Calculations on the recoil ejection of MoF from the surface of initially bare Mo(110), then modified (added F: 4.8 per nm²) (kick along the outward normal to the group MoF as a whole with ligands that it shared with its neighbours, which has 10 Mo-Mo, 1 Mo-F and 2 F-Mo bonds to the surface and whose Mo lies 1.37 Å below the highest atom, 0.84 nm² cell at 0 K, one trajectory after a recoil of 9.81 eV) with r2SCAN molecular dynamics yield a Δz(MoF, t = 145.31 fs) of 3.53 angstrom, a Δz(MoF, t = 187.81 fs) of 4.01 angstrom and a Δz(MoF, t = 253.19 fs) of 4.52 angstrom.